According to r2SCAN+rVV10, HfO4Sn in I41md, tetragonal (remark: doubtful: it includes the strain energy of another functional's geometry) has a SnO2–HfO2 mixing energy (P42/mnm endmembers as reference) of 28.85 meV atom⁻¹.